- HfTa2TiSe8 (Cm, No. 8): r2SCAN+SOC density of states within about 0.4 eV of the Fermi level 0.395 states/eV per atom
- Hf4NbCN4 (R3m, No. 160), neutral Va_Hf defect (site 4 of 4), 30-atom cell, from the pure elements: LDA (remark: doubtful: it includes the strain energy of another functional's geometry) formation energy 3.18 eV